Calculated properties

formula; space group; theory; remark; ratio of bulk to shear moduli (K/G); longitudinal elastic wave velocity (vl) [km/s]; vt [km/s]; Debye-averaged speed of sound [km/s]; ΘD [K]; κph,min [W/m·K]
Sr2BeSi2O7; P-42_1m; DFT (r2SCAN); -; 1.79; 7.10; 4.02; 4.47; 574; 1.6
La3Y4; I4/mmm; DFT (r2SCAN); metallic, and in good metals electrons carry most of the heat; 1.40; 3.48; 2.10; 2.32; 210; 0.39
Sc2HfVO6; R3; r²SCAN+U; -; 2.27; 7.02; 3.69; 4.13; 541; 1.5
lanthanum pyrosilicate; P2_1/c; DFT (r2SCAN); -; 2.79; 6.11; 3.01; 3.38; 412; 1.1
ZrFe3B2; P6/mmm; DFT (r2SCAN); metallic, and in good metals electrons carry most of the heat; 1.79; 6.74; 3.81; 4.24; 572; 1.6
WPd4Au; Pmmm; DFT (r2SCAN); metallic, and in good metals electrons carry most of the heat; 2.71; 4.60; 2.29; 2.57; 308; 0.83
Y8Ag2In; C2/m; DFT (r2SCAN); metallic, and in good metals electrons carry most of the heat; 2.13; 3.95; 2.13; 2.37; 230; 0.48
VCo8; I4/mmm; DFT (r2SCAN); metallic, and in good metals electrons carry most of the heat; 1.80; 6.27; 3.54; 3.94; 527; 1.5
ScZrMo2C3; Cm; DFT (r2SCAN); metallic, and in good metals electrons carry most of the heat; 1.81; 7.19; 4.06; 4.51; 570; 1.5
Ca2Mg6Ge3; P-62m; DFT (r2SCAN); metallic, and in good metals electrons carry most of the heat; 1.80; 5.26; 2.97; 3.31; 343; 0.76
VCr3Rh4; I4/mmm; DFT (r2SCAN); metallic, and in good metals electrons carry most of the heat; 1.99; 5.83; 3.20; 3.57; 445; 1.2
PdTe5; P2/m; r²SCAN+rVV10; metallic, and in good metals electrons carry most of the heat; 2.05; 3.11; 1.69; 1.89; 184; 0.39
Fe2IrO6; P4_2/mnm; r²SCAN+U; -; 2.35; 6.65; 3.46; 3.87; 527; 1.6
Ca2PtSn2; C2/m; DFT (r2SCAN); metallic, and in good metals electrons carry most of the heat; 1.98; 3.96; 2.17; 2.42; 245; 0.53
ScZrAs2; I41/amd; DFT (r2SCAN); metallic, and in good metals electrons carry most of the heat; 1.61; 5.86; 3.41; 3.79; 413; 0.95
Sr2CoCuSn4; Amm2; DFT (r2SCAN); metallic, and in good metals electrons carry most of the heat; 1.67; 3.94; 2.27; 2.52; 256; 0.55
CoSb2S2O4F12; P-1; r²SCAN+U+rVV10; -; 2.34; 2.80; 1.46; 1.63; 199; 0.53
Mn2FeNiN; P4/mmm; DFT (r2SCAN); metallic, and in good metals electrons carry most of the heat; 1.75; 6.60; 3.76; 4.18; 550; 1.5
MgRh3; Imm2; DFT (r2SCAN); metallic, and in good metals electrons carry most of the heat; 2.18; 5.79; 3.08; 3.45; 424; 1.1
NbOIBr2; C2; r²SCAN+rVV10; -; 1.49; 2.71; 1.61; 1.78; 176; 0.36
TiTa8W2; C2/m; DFT (r2SCAN); metallic, and in good metals electrons carry most of the heat; 2.82; 4.35; 2.14; 2.40; 275; 0.71
Hf2Zr2N3; C2/m; DFT (r2SCAN); metallic, and in good metals electrons carry most of the heat; 1.87; 6.08; 3.40; 3.78; 472; 1.3
Sr6Ga2N; P2_1/c; DFT (r2SCAN); metallic, and in good metals electrons carry most of the heat; 1.48; 3.30; 1.96; 2.17; 200; 0.38
Sr2Zn4SnGe3; P-4m2; DFT (r2SCAN); metallic, and in good metals electrons carry most of the heat; 1.94; 4.16; 2.30; 2.57; 276; 0.64